Task: estimate the r2SCAN result for PtZnCo7 [Imm2] (remark: doubtful: it includes the strain energy of another functional's geometry).
Answer: energy of mixing from PtZn8 and PtCo8 in the I4/mmm structure 20.68 meV/atom